Computed values

Q: What does HSE06 hybrid DFT give for O$_{12}$Tm$_{5}$V$_{2}$ (space group C2/m) (remark: 4f levels left out)?
A: The calculated smallest valence-to-conduction band separation at the same k-point is 1.97 eV.

Task: estimate the HSE06 hybrid DFT result for Mg$_{2}$MnO$_{6}$Sb (space group P1).
Answer: calculated smallest valence-to-conduction band separation at the same k-point 2.95 eV and calculated band gap with SOC 2.93 eV

Task: estimate the r2SCAN meta-GGA result for RuZr$_{3}$ (space group P4/mmm).
Answer: ⟨V$_{Bader}$⟩(Zr) 19.0 Å^3 and ⟨V$_{Bader}$⟩(Ru) 23.4 Å^3

Task: estimate the r2SCAN meta-GGA result for CaNi$_{2}$Sn (space group R$\bar{3}$m).
Answer: shear modulus G 33.6 GPa, Young modulus 86.9 GPa, Poisson ratio 0.29, D$_{calc}$ 5.79 g/cm^3, bulk modulus 62.1 GPa and elastic anisotropy index Aᵁ 2.3